At the LAK level, neutral scandium on the indium site (site 1 of 2) in rhombohedral scandium indium aluminum oxide ScIn2AlO6 in R3 (40-atom cell, from the pure elements) (remark: doubtful: it includes the strain energy of another functional's geometry) shows a formation energy E_f of -4.68 eV.
At the GGA-PBE level, rhombohedral ordered In0.4Ga0.6As(11-20) in R3m (6.3 Å film) shows a mean nearest-neighbour distance of 2.517 angstrom, a slab thickness between the outermost nuclei of 4.897 angstrom and a shortest nearest-neighbor distance of 2.460 angstrom.
At the HSE06+D3(BJ) level, the (110) surface of MgO in F-43m (6.5 Å film) shows an IP of 6.68 eV. As measured, MgO (Fm-3m) has an ionisation energy of 9.1 eV (UPS).
At the GGA-PBEsol level, cubic ordered KBr0.75Cl0.25 in Im-3m shows a polycrystalline P-wave velocity of 3.281 km/s, an isotropic aggregate VS of 1.822 km/s and a θD from the mean sound velocity of 195.5 K.
At the PBE+D3(BJ) level, a gallium-on-silicon substitution (site 3 of 4) in monoclinic ordered Sn0.1Si0.4Ge0.5 in Cm (1 in 12) (remark: doubtful: it includes the strain energy of another functional's geometry) shows a substitution energy E_sub of 0.06 eV.
According to DFT-LDA, an isolated sheet of monoclinic TiS3 (titanium trisulfide) in P21/m (2 layers) has an IP of 5.58 eV.
At the GGA-PBEsol level, a slab model of the (100) surface of titanium niobium oxide TiNbO4 (about 10 Å thick ({110} on the underlying tetragonal axes)) shows a DOS near EF (about ±0.2 eV) of 0.446 states/eV per atom.
At the SCAN level, a neutral oxygen interstitial in alpha-aluminum (27-atom cell, from the pure elements) (remark: doubtful: it includes the strain energy of another functional's geometry) shows a formation energy E_f of -3.85 eV.